| crystal | symmetry | method | result |
|---|---|---|---|
| V3Fe4Zn | R-3m | DFT-r2SCAN | zinc electric field gradient (Vzz) 0.48 ×10²¹ V/m²; asymmetry parameter of the electric field gradient at Zn 0.00; Zn quadrupolar coupling constant CQ (absolute value) 1.41 MHz; highest NQR transition frequency for Zn 0.422 MHz |
| potassium tetraperoxochromate(V) | I-42m | DFT-r2SCAN | net magnetization 0.069 T |
| ScInPo2 | R-3m | DFT-HSE06 | calculated band-gap energy (incl. SOC) 0.00 eV |
| Ag4Zn | I4/mmm | DFT-r2SCAN | zinc electric field gradient (Vzz) -1.29 ×10²¹ V/m²; asymmetry parameter of the electric field gradient at Zn 0.00; Zn quadrupolar coupling constant CQ (absolute value) 3.80 MHz; highest NQR transition frequency for Zn 1.14 MHz |